PbIn2HgBr4 (No. 12) by SevenNet-l3i5 (machine-learned potential) (remark: doubtful: it relaxed to a cell whose proportions differ from the given one's by over 8%) => G_VRH 3.95 GPa, VRH Young's modulus 9.72 GPa, highest phonon frequency at q = 0 for the cell used in the calculation 114.7 cm-1, Poisson's ratio νH in the Hill approximation 0.231, polycrystalline longitudinal elastic wave velocity vl 1.441 km/s, aggregate shear-wave velocity VS 0.852 km/s
ordered In0.6Ga0.4P0.4Sb0.6 (No. 160) by PET-OMAD-S+D3(BJ) (machine-learned potential) => G_VRH 21.88 GPa, VRH Young's modulus 58.00 GPa, elastic stiffness constant C11 84.32 GPa, elastic stiffness constant C12 38.84 GPa, elastic stiffness constant C13 36.74 GPa, elastic stiffness constant C33 108.1 GPa
BaLaPSe (R3m) by PBEsol => G_VRH 31.83 GPa, VRH Young's modulus 80.12 GPa, elastic stiffness constant C11 95.93 GPa, elastic stiffness constant C12 30.12 GPa, elastic stiffness constant C13 39.27 GPa, elastic stiffness constant C33 88.73 GPa
Sr2BaS3 (No. 15) by MACE-MPA-0 (machine-learned potential) => G_VRH 29.30 GPa, VRH Young's modulus 72.17 GPa, Poisson's ratio νH in the Hill approximation 0.232, polycrystalline longitudinal elastic wave velocity vl 4.711 km/s, aggregate shear-wave velocity VS 2.784 km/s, θD from elastic constants 295.8 K
ZnCo6Ti5 (No. 71) by PET-OMat-S (machine-learned potential) => G_VRH 66.17 GPa, VRH Young's modulus 173.5 GPa, Poisson's ratio νH in the Hill approximation 0.311, polycrystalline longitudinal elastic wave velocity vl 5.855 km/s, aggregate shear-wave velocity VS 3.066 km/s, θD from elastic constants 434.9 K
Ta2HfC2 (No. 71) by PET-OMAD-S (machine-learned potential) => G_VRH 142.0 GPa, VRH Young's modulus 350.0 GPa, Poisson's ratio νH in the Hill approximation 0.233, polycrystalline longitudinal elastic wave velocity vl 5.400 km/s, aggregate shear-wave velocity VS 3.188 km/s, θD from elastic constants 442.5 K
Ga2Pd2GdSi (No. 65) by PET-OMat-S (machine-learned potential) => G_VRH 53.83 GPa, VRH Young's modulus 138.5 GPa, highest phonon frequency at q = 0 for the cell used in the calculation 320.4 cm-1, ΔH_mix relative to GdPd2Ga3 (P6/mmm) and GdPd2Si3 (P6/mmm) -11.47 meV per atom, Poisson's ratio νH in the Hill approximation 0.287, polycrystalline longitudinal elastic wave velocity vl 4.609 km/s
Mo3W2Nb3 (No. 2) by PET-OMAD-S (machine-learned potential) => G_VRH 81.22 GPa, VRH Young's modulus 217.4 GPa, Poisson's ratio νH in the Hill approximation 0.339, polycrystalline longitudinal elastic wave velocity vl 5.268 km/s, aggregate shear-wave velocity VS 2.602 km/s, θD from elastic constants 343.9 K
Pd2Ni (I4/mmm) by MEAM (force field) => G_VRH 59.37 GPa, VRH Young's modulus 161.3 GPa, elastic stiffness constant C11 289.9 GPa, elastic stiffness constant C12 122.2 GPa, elastic stiffness constant C13 163.8 GPa, elastic stiffness constant C33 227.9 GPa
Ni2CoV3Si3 (No. 156) by MACE-MPA-0 (machine-learned potential) => G_VRH 38.64 GPa, VRH Young's modulus 106.2 GPa, elastic stiffness constant C11 193.0 GPa, elastic stiffness constant C12 110.7 GPa, elastic stiffness constant C13 111.9 GPa, elastic stiffness constant C33 210.6 GPa
Ir4La8Ba (No. 12) by MACE-MPA-0 (machine-learned potential) => G_VRH 12.71 GPa, VRH Young's modulus 33.97 GPa, Poisson's ratio νH in the Hill approximation 0.336, polycrystalline longitudinal elastic wave velocity vl 2.676 km/s, aggregate shear-wave velocity VS 1.329 km/s, θD from elastic constants 134.7 K
NiCuIr2Ti12 (No. 202) by MACE-MPA-0 (machine-learned potential) => G_VRH 37.86 GPa, VRH Young's modulus 104.9 GPa, highest phonon frequency at q = 0 for the cell used in the calculation 260.7 cm-1, ΔH_mix relative to Ti6IrCu (Pm-3) and Ti6IrNi (Pm-3) -0.255 meV per atom, Poisson's ratio νH in the Hill approximation 0.386, polycrystalline longitudinal elastic wave velocity vl 5.270 km/s
InAt3 (No. 12) by PET-MAD-S 1.6+D3(BJ) (machine-learned potential) => G_VRH 8.89 GPa, VRH Young's modulus 23.37 GPa, Poisson's ratio νH in the Hill approximation 0.315
ordered Mg0.5Hg0.25Zn0.25Se (No. 82) by PBEsol => G_VRH 17.01 GPa, VRH Young's modulus 46.03 GPa, highest phonon frequency at q = 0 for the cell used in the calculation 297.3 cm-1, ΔH_mix relative to Hg3ZnSe4 (I-42m) and Mg3ZnSe4 (I-42m) 3.846 meV per atom, Poisson's ratio νH in the Hill approximation 0.353, polycrystalline longitudinal elastic wave velocity vl 3.846 km/s
Al2SeSTe (No. 9) by WC => G_VRH 18.41 GPa, VRH Young's modulus 44.69 GPa, highest phonon frequency at q = 0 for the cell used in the calculation 456.5 cm-1, median optical excitation energy 5.220 eV, Poisson's ratio νH in the Hill approximation 0.214, polycrystalline longitudinal elastic wave velocity vl 3.702 km/s
ordered Cd0.25Hg0.75S0.5Te0.25Se0.25 (No. 38) by r2SCAN => G_VRH 12.76 GPa, VRH Young's modulus 35.35 GPa, ΔH_mix relative to CdHg3S2Te2 (Amm2) and CdHg3S2Se2 (Amm2) 12.70 meV per atom, Poisson's ratio νH in the Hill approximation 0.385, polycrystalline longitudinal elastic wave velocity vl 3.118 km/s, aggregate shear-wave velocity VS 1.349 km/s
ordered ScTiSi0.25Ge0.75 (No. 107) by PET-OMAD-S (machine-learned potential) => G_VRH 54.23 GPa, VRH Young's modulus 135.8 GPa, highest phonon frequency at q = 0 for the cell used in the calculation 316.0 cm-1, ΔH_mix relative to ScTiSi (P4/nmm) and ScTiGe (P4/nmm) 0.594 meV per atom, Poisson's ratio νH in the Hill approximation 0.252, polycrystalline longitudinal elastic wave velocity vl 5.852 km/s
AuBa2O2Cl (No. 166) by HSE06 => G_VRH 15.09 GPa, VRH Young's modulus 40.67 GPa, elastic stiffness constant C11 71.63 GPa, elastic stiffness constant C12 38.91 GPa, elastic stiffness constant C13 29.06 GPa, elastic stiffness constant C33 64.86 GPa
Sc4Zr (I4/m) by PET-OMAD-S (machine-learned potential) => G_VRH 27.32 GPa, VRH Young's modulus 70.80 GPa, elastic stiffness constant C11 87.68 GPa, elastic stiffness constant C12 38.88 GPa, elastic stiffness constant C13 46.29 GPa, elastic stiffness constant C33 82.12 GPa
RhCo7W (No. 44) by MACE-MPA-0 (machine-learned potential) => G_VRH 118.2 GPa, VRH Young's modulus 300.6 GPa, highest phonon frequency at q = 0 for the cell used in the calculation 241.3 cm-1, Poisson's ratio νH in the Hill approximation 0.272, polycrystalline longitudinal elastic wave velocity vl 5.851 km/s, aggregate shear-wave velocity VS 3.275 km/s
ordered TiPtS3Te0.5Se0.5 (No. 1) by r2SCAN+D3(BJ) => G_VRH 25.27 GPa, VRH Young's modulus 62.87 GPa, ΔH_mix relative to TiPtS3Se (Cm) and TiPtS3Te (Cm) -0.019 meV per atom, Poisson's ratio νH in the Hill approximation 0.244
PbLa2I2 (No. 166) by rVV10 => G_VRH 12.41 GPa, VRH Young's modulus 31.84 GPa, elastic stiffness constant C11 49.80 GPa, elastic stiffness constant C12 15.91 GPa, elastic stiffness constant C13 15.49 GPa
NiCu3Ir4 (No. 42) by PET-OMat-S (machine-learned potential) => G_VRH 85.28 GPa, VRH Young's modulus 227.5 GPa, highest phonon frequency at q = 0 for the cell used in the calculation 232.9 cm-1, ΔH_mix relative to IrNi (Pmmn) and IrCu (Pmmn) 11.07 meV per atom, Poisson's ratio νH in the Hill approximation 0.334, polycrystalline longitudinal elastic wave velocity vl 4.639 km/s
Cu4Zn2SiGeS8 (Amm2) by MACE-MPA-0 (machine-learned potential) => G_VRH 31.80 GPa, VRH Young's modulus 83.69 GPa, highest phonon frequency at q = 0 for the cell used in the calculation 450.6 cm-1, ΔH_mix relative to Cu2ZnGeS4 (I-42m) and Cu2ZnSiS4 (I-42m) 2.321 meV per atom, Poisson's ratio νH in the Hill approximation 0.316, polycrystalline longitudinal elastic wave velocity vl 5.370 km/s
ZrCu2Tl2S4 (No. 12) by PBEsol => G_VRH 25.04 GPa, VRH Young's modulus 64.91 GPa, Poisson's ratio νH in the Hill approximation 0.296, polycrystalline longitudinal elastic wave velocity vl 3.542 km/s, aggregate shear-wave velocity VS 1.906 km/s
CuRh2Mg3 (No. 123) by PET-OMAD-S (machine-learned potential) => G_VRH 53.44 GPa, VRH Young's modulus 136.4 GPa, elastic stiffness constant C11 145.7 GPa, elastic stiffness constant C12 84.94 GPa, elastic stiffness constant C13 74.23 GPa, elastic stiffness constant C33 155.7 GPa
InAgMgSe3 (No. 8) by PET-OMat-S (machine-learned potential) => G_VRH 13.41 GPa, VRH Young's modulus 36.46 GPa, Poisson's ratio νH in the Hill approximation 0.359, polycrystalline longitudinal elastic wave velocity vl 3.593 km/s, aggregate shear-wave velocity VS 1.684 km/s, θD from elastic constants 185.2 K
MgTl2SiTe3Se (Cm) by PET-OMat-S (machine-learned potential) => G_VRH 9.12 GPa, VRH Young's modulus 23.08 GPa, highest phonon frequency at q = 0 for the cell used in the calculation 371.8 cm-1, ΔH_mix relative to MgTl2SiTe4 (I-42m) and MgTl2SiSe4 (I-42m) 1.339 meV per atom, Poisson's ratio νH in the Hill approximation 0.265, polycrystalline longitudinal elastic wave velocity vl 2.188 km/s
Mn5FePt2Ni8 (P-1) by MACE-MPA-0 (machine-learned potential) => G_VRH 76.34 GPa, VRH Young's modulus 197.0 GPa, highest phonon frequency at q = 0 for the cell used in the calculation 255.6 cm-1, ΔH_mix relative to Fe3PtNi4 (C2/m) and Mn3PtNi4 (C2/m) 0.260 meV per atom, Poisson's ratio νH in the Hill approximation 0.290, polycrystalline longitudinal elastic wave velocity vl 5.093 km/s
AuAgBa4O4F2 (No. 12) by SevenNet-0+D3(BJ) (machine-learned potential) => G_VRH 8.72 GPa, VRH Young's modulus 24.62 GPa, highest phonon frequency at q = 0 for the cell used in the calculation 570.6 cm-1, ΔH_mix relative to Ba2AuO2F (R-3m) and Ba2AgO2F (R-3m) -3.202 meV per atom, Poisson's ratio νH in the Hill approximation 0.412, polycrystalline longitudinal elastic wave velocity vl 3.196 km/s
ordered Ca3Sn0.75Si0.25O (No. 229) by PBEsol => G_VRH 49.83 GPa, VRH Young's modulus 117.6 GPa, highest phonon frequency at q = 0 for the cell used in the calculation 358.6 cm-1, ΔH_mix relative to Ca3SnO (Pm-3m) and Ca3SiO (Pm-3m) 2.325 meV per atom, Poisson's ratio νH in the Hill approximation 0.180, polycrystalline longitudinal elastic wave velocity vl 5.955 km/s
CsLu2Br7 (Cmmm) by PBEsol => G_VRH 15.44 GPa, VRH Young's modulus 39.66 GPa, highest phonon frequency at q = 0 for the cell used in the calculation 183.2 cm-1, Poisson's ratio νH in the Hill approximation 0.284, polycrystalline longitudinal elastic wave velocity vl 3.160 km/s, aggregate shear-wave velocity VS 1.734 km/s